Formula; Space group; System; Theory; Remark; Result
VSnSe4 (vanadium tin selenide); #2; -; HSE06 hybrid DFT; -; net magnetization 0.24 Bohr magnetons per atom
MnIr5; -; (010) film, about 11 Å thick; BEEF-vdW; -; net magnetization 0.33 Bohr magnetons per atom
Zr2TiPtSi4; Pm; neutral Zr-on-Ti antisite, 32-atom cell, from the pure elements; SevenNet-l3i5 (machine-learned potential); -; formation enthalpy 0.01 eV
AuNiSb (gold nickel antimonide); #216; Ag dopant on an Au site, 1-in-8 replacement; SCAN+rVV10; -; substitution energy E_sub 0.23 eV
Zn2Si3O8; #12; H dopant on an O site (site 1 of 4), 1-in-24 replacement; DFT (PBEsol); -; "total spin moment per cell 1 Bohr magnetons; highest spin moment of any atom 0.064 Bohr magnetons"
Ba3Au2Zn2P4 (barium gold zinc phosphide); #164; Hg dopant on a Zn site, 1-in-8 replacement; HSE06 hybrid DFT; -; density of electronic states g(E) within roughly 0.4 eV on either side of the Fermi level 0.097 states/eV per atom
CaMgCu; P4/nmm; (100) surface, 8.5 Å film; HSE06 hybrid DFT; -; vacuum work function 3.22 eV
Mg3Ga2SnO8 (magnesium gallium tin oxide); #8; Cu dopant on a Mg site (site 1 of 3), 1-in-6 replacement; LDA+U; -; "total spin moment per cell 1 Bohr magnetons; highest spin moment of any atom 0.758 Bohr magnetons"
Ir-Pt-Al-Co compound Ir4Pt2Al3Co3; #139; -; r2SCAN meta-GGA; doubtful: it relaxed to a cell whose proportions differ from the given one's by over 8%; net magnetization 0.64 Bohr magnetons per atom
Zr3NbO (zirconium niobium oxide); #221; -; PBEsol+DMFT; -; "maximum long-time d-shell magnetic moment in the paramagnetic phase 0.146 Bohr magnetons; instantaneous d-shell moment (maximum over sites) 1.784 Bohr magnetons"
spinel Mg2VO4; -; Au dopant on a vanadium site, 1-in-4 replacement; DFT (PBEsol); doubtful; "spin polarisation near the Fermi level 42.86 %; total spin moment per cell 0.667 Bohr magnetons"
La2GeBr2; P-3m1; neutral Br interstitial, 35-atom cell, from the pure elements; TM; doubtful: it includes the strain energy of another functional's geometry; formation enthalpy -0.76 eV
NaCeSe2 (sodium cerium selenide); #166; (11-20) surface, 12.7 Å thick; DFT (PBEsol); -; highest spin moment of any atom 1.002 Bohr magnetons
Y4BiAsTe2; P2/m; neutral As vacancy, 32-atom cell; DFT (PBEsol); -; density of electronic states g(E) within roughly 0.4 eV on either side of the Fermi level 0.443 states/eV per atom
LaAuO3 (lanthanum gold oxide); #11; (100) surface, 15.3 Å thick; HSEsol; -; EA 1.97 eV
MnBi2GeS6; R3; Mg substituting for Bi (site 1 of 2), 1 in 6; AM05; "not the ground state; doubtful: it includes the strain energy of another functional's geometry"; substitution energy E_sub -1.25 eV
Ti3Cu2Ga; P4/mmm; (110) surface, 5.9 Å film; r2SCAN meta-GGA; -; vacuum work function 3.95 eV
ZrTi2VN4 (zirconium titanium vanadium nitride); #22; neutral H interstitial, relative to the pure elements, supercell of 32 atoms; r²SCAN-L; doubtful: it includes the strain energy of another functional's geometry; formation enthalpy 2.27 eV
LaCoPdSb2 (lanthanum cobalt palladium antimonide); #129; (110) surface, 9.0 Å thick; DFT (PBEsol); -; specific surface energy 1.08 J/m^2
CdZn5S6 (cadmium zinc sulfide); #146; neutral H interstitial, relative to the pure elements, supercell of 24 atoms; PET-OMat-S (machine-learned potential); -; formation enthalpy 1.81 eV
IrNi3B2; C2/m; -; DFT (PBEsol); -; "density of electronic states g(E) within roughly 0.4 eV on either side of the Fermi level 0.586 states/eV per atom; polycrystalline shear modulus in the Voigt-Reuss-Hill approximation 52.52 GPa; VRH Young's modulus 147.7 GPa; Poisson's ratio (Voigt–Reuss–Hill average) 0.406; polycrystalline longitudinal sound velocity 5.577 km/s; aggregate shear-wave velocity V_S 2.213 km/s"
CsTlTe; P3m1; -; HSE06 hybrid DFT; -; "unit cell dimension a 5.056 Å; lattice constant c 6.403 Å; density ρ 5.446 g/cc; average nearest-neighbor distance 3.395 Å; minimum nearest-neighbour distance 3.219 Å"
Pd-Au-Cu compound Pd2AuCu3; #123; (110) surface, 8.6 Å thick; DFT (PBEsol); -; vacuum work function 5.12 eV
Y6Au5Sn; Cmmm; (010) surface, 15.2 Å film; r2SCAN meta-GGA; -; vacuum work function 3.42 eV